Simulation summary

| Crystal | Space group | System | Theory | Remark | Result |
|---|---|---|---|---|---|
| (11-20)-oriented KO3Br surface | R3m | 6.0 Å thick layer | PBE+D3(BJ) | doubtful: it includes the strain energy of another functional's geometry | surface energy σ 0.26 J m-2 |
| (10-10)-oriented cupric oxide surface | P63mc | 5.3 Å thick layer | DFT (PBEsol) | - | mean nearest-neighbor separation 1.818 angstrom; geometric slab thickness excluding atomic radii 3.781 angstrom; minimum atomic pair distance r_min 1.815 angstrom |
| (110)-oriented zinc-blende SiGe surface | F-43m | 9.8 Å layer with hydrogen surface passivation | PBE0@PBE | - | E_vac − E_CBM 2.87 eV |
| BaSr3F8 | Pm-3m | - | PET-MAD-S 1.6+D3(BJ) (machine-learned potential) | - | bulk modulus 71 GPa |
| NbHf2S2Te4 | P3m1 | Se on the S site (Se_S) (next to 3 Hf), 1 of 8 replaced | PBE+D3(BJ) | - | lattice constant a 3.688 angstrom; lattice parameter c 19.16 angstrom; mean dopant-site bond length (CN = 3) 2.648 angstrom; change in average atomic volume 0.467 % |
| Zn6P3I2Br | P31m | - | r2SCAN meta-GGA | - | density ρ 4.434 g/cc; mean nearest-neighbor separation 2.389 angstrom; lattice constant a 6.972 angstrom; lattice parameter c 7.286 angstrom; average distance from I to its 3 nearest neighbors 2.787 angstrom; average distance from Br to its 3 nearest neighbors 2.624 angstrom |
| (010)-oriented TiGeO4 surface | Cmmm | 16.3 Å thick layer | revPBE | - | ionization potential (IP) 7.47 eV |
| TiNb2Al8 | C2/m | - | DFT-LDA | doubtful: it includes the strain energy of another functional's geometry | E_f -0.33 eV/atom |